Computed values

Ge2SSe, two-dimensional crystal
functional: rev-vdW-DF2
electron affinity: 3.49 eV

SnPtSe4, two-dimensional crystal, both in-plane lattice constants changed by +2.25%
functional: optB88-vdW
electron affinity: 4.91 eV

MoS2, two-dimensional crystal, both in-plane lattice constants changed by -1.2%
functional: PBEsol
electron affinity: 4.04 eV

BiSb5Se3Te6, two-dimensional crystal, uniaxial ε = +1.5% along the shortest lattice translation
functional: revPBE+D3(BJ)
electron affinity: 4.32 eV

Zr3Se5S, two-dimensional crystal
functional: PBE
electron affinity: 5.13 eV

Sn2ZrSe6, sheet
functional: HSE06@PBE
electron affinity: 5.18 eV

WMoS4, two-dimensional crystal, both in-plane lattice constants changed by +1.5%
functional: HSEsol
electron affinity: 4.12 eV

WTe2, two-dimensional crystal, +0.8% in-plane uniaxial strain perpendicular to the shortest lattice vector
functional: HSE06@PBE
remark: doubtful: the step to a band edge, which was taken from another method's bands, may not hold here
electron affinity: 3.10 eV

GeS, two-dimensional crystal
functional: r²SCAN
electron affinity: 3.11 eV

Al2BN3, two-dimensional crystal, both in-plane lattice constants changed by -1%
functional: HSE06@PBE
electron affinity: 1.76 eV

PbBi2Se4, sheet
functional: SCAN
electron affinity: 5.02 eV

Al4TeSeS2, sheet
functional: PBE+D3(BJ)
remark: doubtful
electron affinity: 3.61 eV

WMo3O12, two-dimensional crystal
functional: r²SCAN
remark: doubtful
electron affinity: 7.33 eV

Cd2SbI, two-dimensional crystal
functional: HSE06
remark: doubtful
electron affinity: 3.68 eV

Sn3PbO4, two-dimensional crystal, -1.6% in-plane uniaxial strain perpendicular to the shortest lattice vector
functional: PBE
remark: doubtful
electron affinity: 2.64 eV

PbTiBr6, two-dimensional crystal
functional: PBEsol
electron affinity: 5.24 eV

SnSSe, two-dimensional crystal, both in-plane lattice constants changed by +0.8%
functional: PBE
remark: doubtful
electron affinity: 5.71 eV

CdTeMoO6, two-dimensional crystal
functional: HSE06@PBE
electron affinity: 4.22 eV

WSSe, sheet, +1.5% uniaxial strain along a shortest lattice vector, other dimensions held
functional: HSE06
remark: doubtful
electron affinity: 3.24 eV

InGaSSe, two-dimensional crystal
functional: r²SCAN
electron affinity: 4.53 eV

In2TeSe, two-dimensional crystal, both in-plane lattice constants changed by +2%
functional: HSE06@PBE
remark: doubtful
electron affinity: 4.34 eV

GeSSe, two-dimensional crystal, with the lattice vectors of SnSSe
functional: PBEsol
remark: doubtful
electron affinity: 6.24 eV

In3GaSe3S, two-dimensional crystal, both in-plane lattice constants changed by +1.5%
functional: PBEsol
electron affinity: 4.55 eV

VTe2, two-dimensional crystal, with the lattice vectors of WTe2
functional: PBE
electron affinity: 4.86 eV

W2MoSe6, two-dimensional crystal
functional: PBE
electron affinity: 3.53 eV

ZrSe2, two-dimensional crystal, with the lattice vectors of SnSe2
functional: PBEsol
electron affinity: 5.14 eV

MoS3, sheet, +1.5% uniaxial strain along a shortest lattice vector, other dimensions held
functional: PBE
remark: doubtful: the cells may differ in a second way, such as a distortion that only some of them made, so their differences needn't come from the stated change
electron affinity: 5.41 eV

VReS4, two-dimensional crystal
functional: rSCAN
electron affinity: 4.71 eV

GeSb2STe3, two-dimensional crystal, uniaxial ε = +0.8% along the shortest lattice translation
functional: r²SCAN
remark: doubtful
electron affinity: 4.12 eV

W2MoS6, sheet, +4.8% uniaxial strain along a shortest lattice vector, other dimensions held
functional: HSE03
electron affinity: 4.27 eV

BiSbS3, two-dimensional crystal
functional: HSE06@PBE
remark: doubtful
electron affinity: 5.16 eV

SnGeBi4Te8, two-dimensional crystal
functional: PBEsol
remark: doubtful
electron affinity: 4.89 eV